Calculated properties

With DD-PBE0 on HSE06 geometries, we obtain for interstitial hydrogen (H(i)) in w-aluminium nitride (charge 0, spin 1/2, about C3v symmetry, nucleus: Al with 4 N at 1.89 to 1.92 Å and 1 H at 1.97 Å, 1.97 Å from the atom with the most spin, mean of 3 alike) (remark: this charge is never the stable one; the isotropic part lacks core polarization) an a_iso(²⁷Al) of -12.4 MHz and a ²⁷Al anisotropic hyperfine constant b (A∥ = a + 2b) of 1.38 MHz. With DD-PBE0 on HSE06 geometries, we obtain for a germanium dopant on an aluminum site (Ge(Al)) in alpha-aluminum(III) oxide in No. 167 (charge -2, spin 1/2, about C3 symmetry, nucleus: Al with 6 O at 1.86 to 1.97 Å, 3.21 Å from the atom with the most spin) (remark: this charge is never the stable one; the isotropic part lacks core polarization) an a_iso(²⁷Al) of -3.76 MHz and a ²⁷Al anisotropic hyperfine constant b (A∥ = a + 2b) of 0.55 MHz.